Q: What does r2SCAN+D3(BJ) give for N substituting for O (site 1 of 3) in V3O7 in Pmmn (1 in 28)?
A: The substitution energy is 3.75 eV.

Q: What does HSE06 hybrid DFT give for W_Nb in tetragonal AlIr2NbSr in I-4m2 (1 in 5) (remark: doubtful: it includes the strain energy of another functional's geometry)?
A: The substitution energy is 1.21 eV.

Task: estimate the r2SCAN+rVV10 result for Lu substituting for Sr (7-fold site) in Sr4HgPb2 in R-3m (1 in 16).
Answer: substitution energy 1.10 eV

Q: What does r2SCAN meta-GGA give for Tl substituting for In in Ti4InN2S in P-6m2 (1 in 4)?
A: The substitution energy is 0.52 eV.

Task: estimate the DFT-LDA result for Tl_In in monoclinic In2Ti5 in C2/m (1 in 8) (remark: doubtful: it includes the strain energy of another functional's geometry).
Answer: substitution energy 0.45 eV

Q: What does r2SCAN meta-GGA give for Zr_Ti (14-fold site) in tetragonal Si4Ti5 in P4_12_12 (1 in 20)?
A: The substitution energy is 0.54 eV.

Q: What does r2SCAN+SOC give for Br_C in rock-salt hafnium carbide (1 in 16)?
A: The substitution energy is 2.81 eV.

Q: What does DFT (PBEsol) give for C_B in orthorhombic AlB4Mo in Immm (1 in 16)?
A: The substitution energy is 1.59 eV.

Task: estimate the HSE06 hybrid DFT result for As_Al (next to 4 Al and 8 Ni) in orthorhombic Al3Ni5 in Cmmm (1 in 12) (remark: doubtful: it includes the strain energy of another functional's geometry).
Answer: substitution energy 0.96 eV

Task: estimate the PET-OMat-S (machine-learned potential) result for Pb_Al in tetragonal AlMoPd6 in P4/mmm (1 in 4).
Answer: substitution energy 1.78 eV

Q: What does OFR2 give for Se substituting for C (5-fold site) in rhombohedral Al4C3 in R-3m (1 in 27) (remark: doubtful: it includes the strain energy of another functional's geometry)?
A: The substitution energy is 2.87 eV.

Task: estimate the r2SCAN+D3(BJ)-ATM result for S_O in rhombohedral CuLaO3 (1 in 24).
Answer: substitution energy 3.25 eV

Task: estimate the HSE06 hybrid DFT result for Se_Al in yttrium orthoaluminate perovskite (1 in 8).
Answer: substitution energy 11.04 eV

Task: estimate the r2SCAN meta-GGA result for Sn_Pd in cubic BiPdSe in P2_13 (1 in 8).
Answer: substitution energy 1.07 eV

Task: estimate the DFT (PBEsol) result for Se_N in cubic AuMg3N in Pm-3m (1 in 8) (remark: doubtful).
Answer: substitution energy 2.31 eV

Q: What does rSCAN give for Ge_B in trigonal AlBN2 in P3m1 (1 in 9) (remark: doubtful: it includes the strain energy of another functional's geometry)?
A: The substitution energy is 2.86 eV.